{"compound": "a-SiO2 (4.1 OH/nm²)", "system": "reaction [C2H2N3]* + HfCp(NMe2)3 → NMe2* + [C2H2N3]Hf(C5H5)(NMe2)2 (HfCp(NMe2)3 = (cyclopentadienyl)tris(dimethylamido)hafnium) at a full inhibitor layer of 1,2,4-triazole (bound by triazole + OH* → C2H2N3* + H2O; 3.4 per nm²), less one molecule per cell,, 1.45 nm² periodic slab model", "method": "HSE06-D3(BJ)//r²SCAN+rVV10", "remark": "not checked against measurements; a higher saddle may lie on the way; an unconfirmed saddle; one patch of a glass that a learned potential made; the slab has a lower form", "transition-state energy relative to the separated reactants [eV]": -0.28, "barrier height measured from the adsorbed state [eV]": 0.70}
{"compound": "rhombohedral ZnInGaO4", "space_group": "R3m", "system": "F interstitial, ordered structure, charge state -1, phonon-carrier scattering neglected, defect concentration 1×10²⁰ cm⁻³, directionally averaged", "method": "HSE06 (partly with r²SCAN force constants) + T-matrix and Boltzmann transport", "remark": "the same calculation in r2SCAN missed its lab check on dopants that give free carriers; the defect's scattering is probably a little low; the real, disordered material conducts heat much less well", "kL (T = 200 K) [W m⁻¹ K⁻¹]": 34.2, "kL (T = 400 K) [W m⁻¹ K⁻¹]": 15.5, "kL (T = 600 K) [W m⁻¹ K⁻¹]": 10.1}
{"compound": "InMe3 adsorbed on amorphous HfO2 with 6.7 OH per nm²", "system": "coverage 0.84 per nm², intact", "method": "r²SCAN+rVV10", "remark": "one small patch, and a learned potential made the glass", "adsorbate charge state from Bader charge analysis (net charge, electron gain negative) [e]": -0.06, "E_vac(after adsorption) − E_vac(before adsorption) [eV]": 0.53}